Q: What does revTPSS give for a manganese atom occupying a silicon lattice site (Mn<sub>Si</sub>) in orthorhombic Ru<sub>2</sub>Si (#62) (1 in 8) (remark: doubtful: it includes the strain energy of another functional's geometry)?
A: The substitution energy is 1.48 eV.

Q: What does DFT (PBEsol) give for monoclinic Sn<sub>3</sub>Ge<sub>4</sub>Te<sub>7</sub> (#8)?
A: The unit cell dimension a is 14.82 angstrom, the cell parameter along the b axis is 8.551 angstrom and the length of lattice vector c is 25.45 angstrom.

Task: estimate the r2SCAN meta-GGA result for LaLu7Si8O28 (P1).
Answer: average distance from La to its 7 nearest neighbors 2.422 angstrom

Task: estimate the DFT (PBEsol) result for Ni substituting for Ir in Mg3Ir2Cu (C2/m) (1 in 8).
Answer: substitution energy 0.24 eV

Task: estimate the PBEsol+DMFT result for In substituting for V in Ti2VO6 (C222) (1 in 4).
Answer: highest long-lived on-site d-electron moment in the paramagnetic (PM) phase 1.800 μ_B and maximum short-time (τ = 0) d-shell moment 2.123 μ_B

Task: estimate the HSE06 hybrid DFT result for rhombohedral Mg<sub>2</sub>SeTe (#166).
Answer: theoretical energy gap 1.17 eV

Q: What does TM give for rhombohedral Cr<sub>2</sub>TiHf<sub>2</sub>N<sub>5</sub> (#166)?
A: The density of states within about 0.4 eV of the Fermi energy is 0.294 states/eV per atom, the electron spin polarization in an energy window around E<sub>F</sub> is -11.43 % and the highest spin moment of any atom is 2.541 μ_B.

Q: What does PET-OMat-S (machine-learned potential) give for orthorhombic Mn<sub>6</sub>Al<sub>11</sub>Tl (#38) (middle pair) (remark: not the ground state)?
A: The pair interaction energy E<sub>int</sub> (negative values indicate attraction) is -0.207 eV.

Q: What does DFT (PBEsol) give for the (1 1 0) face of AuCa2N (#63) (slab thickness = 10.3 Å)?
A: The surface energy γ is 1.09 J m-2.

Task: estimate the DFT (PBEsol) result for a neutral zinc-site vacancy (V<sub>Zn</sub>) in cubic Ni<sub>6</sub>Zn<sub>2</sub>C (#225) (36-atom cell, from the pure elements).
Answer: defect formation energy 2.61 eV

Task: estimate the r2SCAN meta-GGA result for neutral antisite tin on the platinum sublattice (Sn<sub>Pt</sub>) (site 1 of 2) in trigonal TiSnPt<sub>2</sub>Se<sub>8</sub> (#156) (36-atom cell, from the pure elements) (remark: doubtful: it includes the strain energy of another functional's geometry).
Answer: defect formation energy 0.14 eV

Task: estimate the N12 result for a silicon atom occupying an indium lattice site (Si<sub>In</sub>) in orthorhombic Pd<sub>5</sub>In<sub>2</sub>Ge (#55) (1 in 8) (remark: doubtful: it includes the strain energy of another functional's geometry).
Answer: substitution energy -0.14 eV

Q: What does DFT (PBEsol) give for Nb substituting for Sb in Cu3SbSe4 (I-42m) (1 in 4)?
A: The density of states within about 0.4 eV of the Fermi energy is 0.372 states/eV per atom.

Task: estimate the r2SCAN+D3(BJ) result for a neutral calcium-site vacancy (V<sub>Ca</sub>) in orthorhombic CaSn<sub>2</sub>S<sub>5</sub> (#59) (32-atom cell).
Answer: net spin magnetization integrated over the cell 2 μ_B and highest spin moment of any atom 0.355 μ_B

Task: estimate the DFT (PBEsol) result for a neutral Sn-on-Ti antisite in Ba3Ti2SnO9 (Cmm2) (30-atom cell, from the pure elements).
Answer: defect formation energy 4.67 eV

Task: estimate the r2SCAN+rVV10+SOC result for rhombohedral TaBSe (#166).
Answer: density of states within about 0.4 eV of the Fermi energy 0.186 states/eV per atom

Task: estimate the DFT (PBEsol) result for a rhombohedral Pb<sub>2</sub>SeTe(11-20) slab (#160) (4.3 Å film).
Answer: E<sub>vac</sub> − E<sub>CBM</sub> 3.73 eV

Q: What does SOGGA give for hexagonal GdH<sub>3</sub> (#165) (remark: doubtful)?
A: The electron spin polarization in an energy window around E<sub>F</sub> is 16.77 %.

Task: estimate the vdW-DF-cx result for an orthorhombic TaWMo<sub>2</sub>(010) slab (#44) (9.0 Å film).
Answer: density of states within about 0.2 eV of the Fermi energy 0.697 states/eV per atom

Task: estimate the DFT (PBEsol) result for CdSiAsP (I212121) (remark: doubtful).
Answer: low-frequency dielectric constant 14.6

Task: estimate the HSE12s result for a strontium atom occupying a magnesium lattice site (Sr<sub>Mg</sub>) in orthorhombic MgB<sub>4</sub> (#62) (1 in 8).
Answer: theoretical largest gap near E<sub>F</sub> 0.542 eV and theoretical E<sub>LUMO</sub> − E<sub>HOMO</sub> 0.542 eV

Task: estimate the DFT (PBEsol) result for Ta2AuAl (I4/mmm).
Answer: elastic stiffness coefficient c<sub>13</sub> 141.7 GPa, elastic stiffness coefficient c<sub>33</sub> 289.1 GPa, elastic stiffness coefficient c<sub>44</sub> 118.9 GPa and Poisson's ratio from the Hill-averaged bulk and shear moduli 0.372

Q: What does r2SCAN meta-GGA give for neutral antisite phosphorus on the antimony sublattice (P<sub>Sb</sub>) in monoclinic GaAlPSb (#10) (32-atom cell)?
A: The average nearest-neighbor outward relaxation at the defect site is -0.215 angstrom and the maximum atomic displacement in the host lattice is 0.261 angstrom.

Task: estimate the r2SCAN meta-GGA result for a neutral hafnium-site vacancy (V<sub>Hf</sub>) in orthorhombic HfTa<sub>3</sub>Si<sub>2</sub> (#42) (36-atom cell, from the pure elements).
Answer: defect formation energy 3.61 eV

Task: estimate the HSE06 hybrid DFT result for triclinic Cs<sub>2</sub>Hg<sub>3</sub>Sn<sub>2</sub>S<sub>8</sub> (#2).
Answer: volume 32.1 Å3/atom

Q: What does vdW-DF3-opt1 give for an orthorhombic Rb<sub>2</sub>NiSb<sub>2</sub>(100) slab (#63) (11.0 Å film) (remark: doubtful: it includes the strain energy of another functional's geometry)?
A: The surface energy γ is 0.33 J m-2.

Task: estimate the PET-OMat-S (machine-learned potential) result for a neutral Ta vacancy (site 2 of 2) in Ta2Nb4C3 (Cm) (27-atom cell, from the pure elements).
Answer: defect formation energy 4.32 eV

Q: What does DFT-LDA give for tetragonal AgCuAl<sub>2</sub>Te<sub>4</sub> (#121)?
A: The volume is 27.4 Å3/atom.

Task: estimate the PET-OMat-S (machine-learned potential) result for the (11-20) surface of AuAg4In (P3m1) (8.9 Å film).
Answer: surface energy γ 0.59 J m-2

Task: estimate the rVV10 result for a bismuth atom occupying a sulfur lattice site (Bi<sub>S</sub>) in hexagonal ZrSSe (#186) (1 in 8).
Answer: substitution energy 3.26 eV

Task: estimate the r2SCAN meta-GGA result for tetragonal Al<sub>2</sub>SnTe (#122).
Answer: E<sub>form</sub> -0.16 eV/atom

Task: estimate the r2SCAN+D3(BJ)-ATM result for B2NP (Pmn21).
Answer: harmonic mean of the directional hole effective masses 0.349 m0